Calculated properties

Q: What does ωB97M-V/C-PCM//B3LYP-D4 give for the reaction of HF₂⁻(aq) with the low-k SiOCH model cluster Si(OH)₃-CH₃ that cleaves the Si–C bond (associative path, 1 extra explicit water, 1 M etchant) (remark: this method missed its lab check; B3LYP-D4 and ωB97M-V disagree, so the saddle may be misplaced; with so few waters the barrier may be far off)?
A: The overall free-energy barrier ΔG‡ (25 °C, largest climb from the reactants or any earlier minimum) is 155.1 kJ/mol and the log10 of the Eyring rate constant per bond (s⁻¹) at 25 °C and 1 M etchant is -14.4.

Q: What does hybrid DFT (HSE06) give for Ga on Hf's site next to La on Hf's site in HfZrO4 (Pc) (polar orthorhombic phase, Hf and Zr in alternate (001) planes, charge -1, spin 1/2, about C1 symmetry, nucleus: O with 2 Hf at 2.07 to 2.12 Å and 1 Zr at 2.15 Å, 2.62 Å from the atom with the most spin) (remark: this charge is never the stable one)?
A: The smallest-magnitude principal value of the ¹⁷O hyperfine tensor is -0.75 MHz, the oxygen-17 hyperfine interaction tensor eigenvalue with the middle absolute value is -0.92 MHz, the largest-magnitude principal value of the ¹⁷O hyperfine tensor is -19.8 MHz and the core-polarisation term of the isotropic ¹⁷O HFCC is 5.23 MHz.

Task: estimate the binary-encounter-Bethe (BEB) theory on G0W0 levels//ωB97X-D3(BJ) result for gaseous CuCl(N2) (name: chloro(dinitrogen)copper) (remark: not checked against measurements).
Answer: peak value of the total electron ionisation cross-section Q_ion 9.54 Å² and electron kinetic energy at the ionisation cross-section peak (E_peak) 100 eV

Task: estimate the harmonic transition-state theory on rev-vdW-DF2 result for breakdown of Al(CH₃)₃* into Al(CH₃)₂* and CH₃* on an Mo(110) surface carrying a preadsorbed Cl layer of 8.0 atoms per nm² (in-plane cell area 1.12 nm²) (remark: this method missed its lab check on clean surfaces' barriers; the saddle has no imaginary mode on a rigid slab; the layer rearranges into a higher form than its reference, and a lower one may exist; may be too fast, as any rise to the separated fragments isn't counted).
Answer: lg(k_fwd/s⁻¹) at 200 °C -0.5, lg(k_fwd/s⁻¹) at 300 °C 1.1, lg(k_fwd/s⁻¹) at 400 °C 2.2 and log10 of the reactive sticking probability at 300 °C, assuming no blocking by the layer -11.3

Q: What does r²SCAN+rVV10 give for the reaction Si-O + H2S → Si-SH + H-O of one molecule with one Si-O bond in PSG with a 1:8 P:Si atomic ratio (modeled as Si₃₂P₄O₇₄) (lowest of all such bonds tested) (remark: this method missed its lab check on reaction energies; the glass is a bond-switching model)?
A: The E(product) − E(empty glass) − E(free molecule) is 0.07 eV.

Q: What does r²SCAN ΔSCF give for the sodium-hydrogen pair (Na(Cu)–Hᵢ) in copper(I) oxide (Cu₂O) (Pn3̄m) (charge +1, atom: Na with 4 O at 2.16 to 2.33 Å, 1 H at 2.21 Å and 2 Cu at 2.59 to 2.76 Å, part of the defect) (remark: such values missed their lab check, which had only other elements)?
A: The Na 1s core-level shift with respect to Na_Cu in the 0 charge state is 0.72 eV, the initial-state Na 1s binding-energy shift with respect to the Na_Cu defect with charge 0 is 0.71 eV and the core-hole screening contribution to the Na 1s binding-energy shift with respect to substitutional Na_Cu with charge 0 is 0.01 eV.

Task: estimate the r²SCAN molecular dynamics result for the recoil ejection of SiBr from the surface of β-Si3N4(0001) with 6.0 NH2 and 6.0 NH per nm², then modified (NH2 replaced by Br: 0.7 per nm²) (kick along the outward normal to the group SiBr as a whole, which has 3 Si-N bonds to the surface and whose Si lies 2.30 Å below the highest atom, 1.50 nm² cell at 0 K, one trajectory after a recoil of 64.16 eV, the departing fragment being the kicked atoms with any ligands that hung on them, less any that have broken away).
Answer: magnetic moment within the departing fragment's atomic spheres at 36.67 fs 0.02 μB, magnetic moment within the departing fragment's atomic spheres at 41.91 fs 0.01 μB, magnetic moment within the departing fragment's atomic spheres at 87.02 fs 0.57 μB and magnetic moment within the departing fragment's atomic spheres at 105.52 fs 0.58 μB

Task: estimate the DD-r²SCAN result for a gold dopant on a gallium site in CuAu-I ordered InGaAs₂ (total magnetic moment 0 μB for q = 0 and 1 μB for q = -1) (remark: the spin is unsure; such barriers missed their lab check, and real ones can be far lower).
Answer: classical electron capture barrier at charge 0 from the configuration coordinate diagram 0.17 eV, Marcus activation energy for electron capture by the defect in charge state 0 0.20 eV and hole capture barrier from Marcus theory (initial charge state -1) 0.22 eV

Q: What does binary-encounter-Bethe (BEB) theory on G0W0 levels//ωB97X-D3(BJ) give for gaseous Mn2(CO)10 (name: dimanganese decacarbonyl) (remark: not checked against measurements)?
A: The peak value of the total electron ionisation cross-section Q_ion is 37.4 Å² and the electron kinetic energy at the ionisation cross-section peak (E_peak) is 96 eV.

Task: estimate the DD-PBE0 on HSE06 geometries result for an iron dopant on a hafnium site in hafnon (hafnium silicate) (charge +1, spin 7/2, about C1 symmetry, nucleus: Fe with 6 O at 1.98 to 2.18 Å, part of the defect and with the most spin).
Answer: atomic spin population (Voronoi partitioning) 4.356 electrons

Q: What does ωB97M-V//ωB97X-D3(BJ) give for the gas-phase oxidative addition Rh(hfac)(CO)2 + N2H4 → Rh(hfac)(NH2)2(CO)2 (hfac: hexafluoroacetylacetonate) (remark: this method missed its lab check on transition metals' reaction enthalpies; a species has a lower, rearranged form)?
A: The ΔH_rxn at 298 K is 23.8 kJ/mol, the reaction Gibbs energy ΔrG at 100 °C and 1 bar is 81.2 kJ/mol, the reaction Gibbs energy ΔrG at 200 °C and 1 bar is 96.5 kJ/mol, the reaction Gibbs energy ΔrG at 300 °C and 1 bar is 111.3 kJ/mol and the reaction Gibbs energy ΔrG at 400 °C and 1 bar is 125.8 kJ/mol.

Q: What does r²SCAN+rVV10 give for the band of the Si-O stretch of OH bonded to Si (mixed with the motion of the slab's own bonds; one mode per cell) at the reacting site before the step O-H* + SiMe3(OEt) → O-SiMe3* + EtOH on amorphous SiO₂ with a surface OH density of 4.1 nm⁻² (in-plane cell area of 1.5 nm²) (remark: one small patch, and a learned potential made the glass; less sure, as it couples to atoms that were held)?
A: The portion of the band attributable to the stated motion is 76 %.

Task: estimate the DFT (r2SCAN) result for an O atom (bonded to 4 In; 2.85 Å from the defect) at interstitial H (charge +1; as a hydroxyl; nearest metals In at 2.6 Å, In at 2.6 Å, In at 2.6 Å, In at 2.8 Å and Zn at 2.8 Å) in amorphous ternary oxide containing indium and zinc in a mole ratio of 5 to 1 (remark: such values missed their lab check; a learned potential made the glass; includes a lasting rearrangement of the glass).
Answer: C_Q(¹⁷O) -2.53 MHz and EFG tensor asymmetry 0.71

Task: estimate the r²SCAN+rVV10 on r²SCAN geometries result for one impact of a neutral 25 eV Ar atom on Si(111), with one H on each top Si atom, after 5.2 exchanges per nm² of H for F (incident along the normal, aimed at a point 0.1 Å from the highest Si atom, on a line that passes 0.10 Å from H 1.5 Å above the top and 0.10 Å from Si at the top, slab at 0 K, at the moment of the greatest force on the projectile) (remark: not checked against measurements; one trajectory, not a mean).
Answer: P.E. w.r.t. the resting slab and a non-interacting projectile 7.32 eV

Q: What does DFT (r2SCAN) give for m-HfO₂ in P21/c with Se replacing anions on 1.56% of anion sites (Hf₃₂O₆₃Se supercell, cell shape and volume relaxed to zero stress) (remark: not checked against measurements)?
A: The minimum pseudocubic lattice parameter is 5.126 Å, the intermediate edge length of the pseudocubic cell is 5.225 Å and the long-axis lattice parameter of the pseudocubic cell is 5.267 Å.

Task: estimate the DFT (r2SCAN) result for an iron dopant on a platinum site in platinum dialuminide (PtAl₂) (Fm3̄m) (remark: not checked against measurements).
Answer: Fe impurity formation energy, referenced to bulk Fe and bulk Pt 3.18 eV

Q: What does rev-vdW-DF2 give for atomic Cl adsorbate on Si-terminated IrSi(011), indexed with b < a < c, with a preadsorbed P density of 10.2 per nm² (in-plane cell area 1.57 nm²) (remark: this method missed its lab check on clean surfaces; the surface itself rearranges; the layer rearranges into a higher form than its reference, and a lower one may exist; an adsorbed state may be short-lived)?
A: The E_ads (negative if bound) is -2.63 eV and the coverage-induced change in adsorption energy from the clean surface (positive if weaker) is 1.02 eV.

Task: estimate the HSE06 on r²SCAN geometries result for an O atom (bonded to 2 In and 2 Zn; 3.37 Å from the defect) at an O vacancy holding two H (charge +2; as one H on metal and a hydroxyl; the missing O was bonded to 1 In and 2 Zn; nearest metals Zn at 1.7 Å, In at 2.1 Å, Zn at 2.5 Å, In at 3.4 Å and In at 3.5 Å) in amorphous ternary oxide containing indium and zinc in a mole ratio of 2 to 1 (remark: such values missed their lab check; a learned potential made the glass).
Answer: C_Q(¹⁷O) 1.81 MHz

Q: What does r²SCAN with HSE06 band edges give for Gd on Ta's site in ferroelectric LiTaO3 (R3c) (with the pure elements as reservoirs) (remark: the guest's 4f shell is frozen; not checked against measurements)?
A: The defect formation energy with EF halfway between the VBM and CBM is 2.09 eV and the energetically most favorable charge state, Fermi level halfway between VBM and CBM is -2 e.

Q: What does DFT (r2SCAN) give for Ni_i at the P-terminated core of the Lomer dislocation in gallium phosphide (GaP) (F4̄3m) (Burgers vector 1/2⟨110⟩, line along ⟨110⟩, glide plane (001), core structure: 5/7 ring, one defect per 15.4 Å of line) (remark: not checked against measurements; the crystal between the cell's cores is strongly sheared)?
A: The core-site defect level (0/-2) above bulk Ev is 0.97 eV and the Fermi level above the bulk VBM at which the defect in the bulk changes between charge states +1 and 0 is 0.22 eV.

Q: What does PBEsol on HSE06 geometries give for an osmium dopant on a zirconium site in monoclinic zirconium dioxide (charge 0, spin 1, about C1 symmetry, nucleus: Zr with 7 O at 2.06 to 2.33 Å, 3.36 Å from the atom with the most spin) (remark: hardly checked against measurements for such a metal; the isotropic part is numerically unsure by about 3 MHz; the isotropic part lacks core polarization)?
A: The ⁹¹Zr Fermi contact term A_iso is -10.0 MHz.

Task: estimate the DFT (r2SCAN) result for an O atom (bonded to 3 In at 2.08 to 2.12 Å) in amorphous In-Ga oxide (In:Ga = 3:1) (defect-free, quenched sample 5) (remark: such values missed their lab check; a learned potential made the glass).
Answer: C_Q(¹⁷O) 4.00 MHz and EFG tensor asymmetry 0.06

Task: estimate the DFT (PBEsol) result for O diffusion in Al (bulk) (remark: the same calculation in r2SCAN missed its lab check).
Answer: substitutional O energy relative to the most stable O site there 0.69 eV and energy difference between interstitial O and the most stable state of O there 0.00 eV

Task: estimate the PBEsol ΔSCF on r²SCAN+rVV10 geometries result for a Cl atom (in Cl3Hf; bonded to Hf; one of 3 alike) of reacted HfCl4 (split into Cl3Hf (on F) and Cl (on Al)) on fluorinated α-Al2O3(1-102), with 8.2 terminal F and 8.2 bridging F per nm² (coverage 0.82 per nm²) (remark: its lab check passed, but had no case like this; the surface is metastable, as it has a lower form; other products may be lower).
Answer: Cl 2p3/2 BE (vs. E_vac of the adsorbate-free surface, one-point calibration to experiment) 207.37 eV